First-principles data

When HfO$_2$ (space group P4$_2$/nmc) is calculated with PBEsol (remark: doubtful: it includes the strain energy of another functional's geometry), the energy relative to the fluorite phase is -24.10 meV/atom. When anatase-type ZrO2 (space group I41/amd) is calculated with rSCAN (remark: doubtful: it includes the strain energy of another functional's geometry), the energy relative to the fluorite phase is -7.48 meV/atom.